Computed values

Task: estimate the ωB97M-V/C-PCM//B3LYP-D4 result for the Si–N bond-breaking reaction of Si(NHSiH$_{3}$)$_{2}$(OH)-NHSiH$_{3}$ (a cluster representing silicon nitride) with HF and HCl in water (reactants plus 3 explicit H2O, preformed etchant complex conc. 1 M, associative mechanism) (remark: this method missed its lab check; in ωB97M-V/SMD it lies below a neighboring minimum, so is no barrier from that side).
Answer: ΔG(separated reactants → TS2) at 25 °C (H transfer) -18.3 kJ mol⁻¹

Task: estimate the PBE0-D3(BJ) on r²SCAN+rVV10 geometries result for the reaction Si-H + H2S → Si-SH + H2 of one molecule with one Si-H bond in hydrogenated amorphous SiCN with 39 atomic percent hydrogen (simulated as Si$_{36}$N$_{22}$C$_{28}$H$_{54}$) (Si–H 1.5 Å, one bond taken as typical, target Si bearing 1 H, 1 N and 2 C, outgoing H linked to 1 Si) (remark: the same calculation in r2SCAN+rVV10 missed its lab check on reaction energies; the glass is a bond-switching model).
Answer: E(reacted glass) + E(gas-phase by-product) − E(pristine glass) − E(gas-phase reactant) -0.66 eV

Q: What does LC-ωPBE-D3(BJ)/SMD//B3LYP-D4 give for the aqueous cleavage of the Ga-O bond of Ga(OH)2(H2O)-OGa(OH)2(H2O) (a cluster model of Ga2O3) by oxalic acid (3 further explicit waters, etchant at 1 mol/L, a path on which the metal first binds the new group) (remark: this method missed its lab check; the change with temperature is unreliable; the metal has fewer neighbors than in many solids, so may react far more easily than its film; the metal may hold too few waters; ωB97M-V's barriers on metals are below measured ones; forms with a further bridge, which can be much lower, were left out)?
A: The log₁₀(k$_{TST}$/s⁻¹) per bond (80 °C, [etchant] = 1 M) is 4.5.

Q: What does HSE06 on r²SCAN geometries give for a Zn atom (bonded to 4 O; 3.73 Å from the defect) at an O vacancy holding one H (charge -1; as H on metal; the missing O was bonded to 3 In and 1 Ga; nearest metals Ga at 1.6 Å, In at 2.2 Å, In at 2.4 Å, In at 2.5 Å and Ga at 3.4 Å) in amorphous phase of In-Ga-Zn-O with 2:1:2 cation stoichiometry (remark: such values missed their lab check; a learned potential made the glass; the structure isn't a minimum in HSE06; it may ionize in a larger cell; metals trap two of the electrons, and in HSE06 such forms are almost never as stable as charge +1)?
A: The nuclear quadrupole coupling constant C_Q of ⁶⁷Zn is 18.7 MHz.

Task: estimate the ωB97M(2)//PBE0-D3(BJ) result for the gas-phase reaction Al(OMe)3 → AlH(OMe)2 + HCHO (remark: not checked against measurements; the saddle lies below the separated products).
Answer: enthalpy of activation, ΔH‡, at T = 298 K for one step 197.6 kJ mol⁻¹

Task: estimate the PBE0-D3(BJ)//ωB97X-D3(BJ) result for the ionizing electron collision with gas-phase CF$_{3}$CH=CHCF$_{3}$ that yields the CF$_{3}$CHCCF$_{3}$ cation, a neutral H atom and 2 free electrons (parent molecule: (E)-1,1,1,4,4,4-hexafluoro-2-butene).
Answer: thermodynamic threshold (T = 0 K) 14.52 eV

Task: estimate the r²SCAN-D4//PBE0-D3(BJ) result for the gas-phase reaction Ge(OEt)4 → GeH(OEt)3 + MeCHO (remark: not checked against measurements).
Answer: enthalpy of activation, ΔH‡, at T = 298 K for one step 231.0 kJ mol⁻¹

Q: What does r2SCAN give for polar o-HfO$_{2}$ with 6.25% of the cations replaced by Y and 1.56% of the O sites left vacant as compensation (single-domain (001) epitaxial film at -1% in-plane biaxial strain, single Hf$_{30}$Y$_{2}$O$_{63}$ SQS, 1 ∥ long axis, 3 ∥ polarization defined relative to the fluorite phase) (remark: not checked against measurements)?
A: The effective piezoelectric coefficient d$_{33}$,f of a clamped film along the film normal is -2.26 pm/V.

Q: What does HSE06 give for an O vacancy (charge +1; the missing O was bonded to 2 In and 1 Zn; nearest metals In at 2.0 Å, Zn at 2.1 Å, In at 2.2 Å, Ga at 3.5 Å and In at 3.5 Å) in amorphous phase of In-Ga-Zn-O with 4:2:3 cation stoichiometry (remark: not checked against measurements; a learned potential made the glass; it may ionize in a larger cell)?
A: The energy with respect to the mean of the two adjacent charge states (positive means this state is never stable) is 0.70 eV.

Task: estimate the LDA result for nitrogen-doped polar orthorhombic ZrO$_{2}$ (space group Pca2_1), N on 3.12% of anion sites, compensating V_O on 1.56% of O sites (monodomain (001) film under +2% biaxial epitaxial strain, Zr$_{32}$O$_{61}$N$_{2}$ cell, long axis along 1, polarization (relative to fluorite) along 3) (remark: not checked against measurements).
Answer: effective piezoelectric coefficient d$_{33}$,f of a clamped film along the film normal -5.51 pm/V

Q: What does r2SCAN give for an In atom (bonded to 5 O; to 6 O without the defect; 2.19 Å from the defect) at an O vacancy (charge 0; the missing O was bonded to 2 In and 1 Zn; nearest metals Zn at 1.7 Å, In at 1.8 Å, In at 2.2 Å, Zn at 2.7 Å and Zn at 3.1 Å) in amorphous-phase InGaZnO$_{4}$ (remark: not checked against measurements; a learned potential made the glass; with the core hole its sign may differ)?
A: The initial-state indium 1s core-electron binding energy minus its mean value in the film without defects is 0.29 eV and the ΔE$_{B}$(In 1s, initial state) with respect to the same site in the defect-free cell is 0.41 eV.

Task: estimate the r²SCAN+rVV10 result for one Ti atom on free-standing monolayer h-BN with a 21.8° tilt boundary of pentagons and heptagons, with B-B bonds (where it lands from above, in a periodic sheet of 96 atoms) (remark: the cell has a second, opposite boundary).
Answer: absolute HOMO level on the vacuum scale, atom side -3.44 eV and bottom empty electronic level, measured from the vacuum level on the side where the atom sits -2.52 eV

Q: What does r2SCAN give for an O atom (bonded to 2 Ga and 1 Zn; 3.34 Å from the defect) at an O vacancy holding one H (charge +1; as H on metal; the missing O was bonded to 1 In, 1 Ga and 2 Zn; nearest metals Zn at 1.9 Å, Zn at 1.9 Å, In at 2.3 Å, Ga at 2.9 Å and Ga at 3.6 Å) in amorphous phase of In-Ga-Zn-O with 1:1:2 cation stoichiometry (remark: not checked against measurements; a learned potential made the glass; without the cell's charged background, about 0.2 eV higher per unit of positive charge; with the core hole its sign may differ)?
A: The initial-state oxygen 1s core-electron binding energy minus its mean value in the film without defects is -0.59 eV and the ΔE$_{B}$(O 1s, initial state) with respect to the same site in the defect-free cell is -0.10 eV.

Task: estimate the ωB97M-V/SMD//B3LYP-D4 with 12 explicit outer waters and a learned potential's vibrations result for the aqueous conversion of [Ni(OH)2(H2O)4]⁺ (octahedral, doublet) to [NiO(H2O)5]⁺ (octahedral, quartet) (mass-balanced with liquid-phase water) (remark: not checked against measurements; unsure by about 10 kJ/mol).
Answer: ΔG⦵ at 25 °C 0.0 kJ mol⁻¹

Q: What does harmonic transition-state theory on optB88-vdW//rev-vdW-DF2 give for the decomposition of surface-bound HCO to surface-bound CO and hydrogen adatom on Ni(111) (remark: the same calculation in rev-vdW-DF2 missed its lab check on barriers)?
A: The log10 k$_{f}$(200 °C) in s⁻¹ is 10.9, the log10 k$_{f}$(300 °C) in s⁻¹ is 11.3, the log10 k$_{f}$(400 °C) in s⁻¹ is 11.6 and the log10 of the reverse rate constant in s⁻¹ at 300 °C, per site at unit coverages is -0.2.

Task: estimate the r2SCAN result for an unsupported (100) film with a thickness of 1.3 nm, made of TiSi (titanium monosilicide) in Pnma, #62 (16 atomic planes, Ti termination top and bottom, bulk-truncated d$_{12}$(Ti–Si) = 0.86 Å, 300 K, I ∥ [010]) (remark: not checked against measurements; very sensitive to the Fermi level).
Answer: Sharvin conductance per width G$_{Sh}$/W at a Fermi-level offset of -0.2 eV 5.77 G₀/nm, Sharvin conductance per width G$_{Sh}$/W at a Fermi-level offset of -0.1 eV 4.52 G₀/nm, Sharvin conductance per width G$_{Sh}$/W at a Fermi-level offset of +0.1 eV 3.57 G₀/nm and Sharvin conductance per width G$_{Sh}$/W at a Fermi-level offset of +0.2 eV 5.39 G₀/nm